Calculated properties

With DFT (r2SCAN), we obtain for a Zn atom (bonded to 4 O; 2.98 Å from the defect) at an O vacancy holding two H (charge +2; as one H on metal and a hydroxyl; the missing O was bonded to 1 In, 1 Ga and 1 Zn; nearest metals In at 2.0 Å, Ga at 2.0 Å, Zn at 2.5 Å, Zn at 2.9 Å and Ga at 2.9 Å) in InGaZnO₄ quenched into the amorphous state at 3 K ps⁻¹ (remark: such values missed their lab check; a learned potential made the glass) a ⁶⁷Zn quadrupole coupling C_Q (eQV_zz/h) of 29.9 MHz and an EFG asymmetry parameter η of 0.46.